Formula	Symmetry	Case	Theory	Remark	Result
V4Rh4Co	I4/mmm	-	DFT-PBEsol	-	K_0 256 GPa
LaRuIn5	P4/mmm	-	optB88-vdW	-	mean density of states in a window of roughly ±0.4 eV centred on E_F 0.424 states/eV per atom
La6GaSn2	-	(10-10)-oriented film, slab thickness of about 7 Å, indexed in the ordered cell, La atoms nearest the surface replaced with Sc	DFT-PBEsol	-	electron work function 3.33 eV
V3Ru4Ni	I4/mmm	(100) facet, 8.4 Å thick layer	DFT-PBEsol	-	surface energy σ 2.80 J/m^2
Ni6BSi2	P31m	Ga_Si, 1/6 substitution	HSEsol	-	mean density of states in a window of roughly ±0.4 eV centred on E_F 0.300 states/eV per atom
Sc2InN3	Pmmm	Al_In, 1/4 substitution	optB86b-vdW	-	theoretical largest energy gap near the Fermi level 0.760 eV; theoretical gap between the highest occupied and lowest unoccupied levels 0.760 eV
CrMoPt2Ni12	Cmmm	-	DFT (r2SCAN)	-	mean density of states in a window of roughly ±0.4 eV centred on E_F 1.189 states/eV per atom; spin polarization near the Fermi level -31.39 %; maximum site-projected spin moment 2.890 μ_B; CrPtNi6–MoPtNi6 mixing energy (Fmmm endmembers as reference) 7.025 meV atom⁻¹
ordered AgCl0.5Br0.5	Fmm2	(100) facet, 11.2 Å thick layer	DFT-PBEsol	-	electron affinity χ 4.54 eV
Pd6Ge2As	P-62m	-	r2SCAN+rVV10	-	mean atomic volume 15.0 Å3/atom
Au4MgIn7	Fd-3m	dopants far apart	DFT-PBEsol	-	mean density of states in a window of roughly ±0.4 eV centred on E_F 0.327 states/eV per atom
Hf4MnRh3	P4/mmm	Co substituting for Rh (next to 8 Hf and 6 Rh), 1 in 12	DFT-PBEsol	doubtful	net magnetic moment of the simulation cell (spin only) 0.879 μ_B
Pt8Ge	I4/mmm	(100) facet, 16.5 Å thick layer	DFT (r2SCAN)	-	average nearest-neighbor distance 2.654 angstrom; slab thickness between the outermost nuclei 15.71 angstrom; minimum atomic pair distance r_min 2.457 angstrom